Calculated properties

a slab model of the orthorhombic Pca21 ZrO2 (001) surface (free-standing, 8 cation layers) (polar axis along c, 1×2 supercell, 1 O²⁻ transferred from the negative to the positive surface per 53 Å²) was studied in LDA on r2SCAN+rVV10 geometries (remark: not checked against measurements; rough, as the bare film leaves this phase), where its surface charge-pair formation energy E_f with respect to the clean film (per pair, negative when favoured) equals 1.379 eV.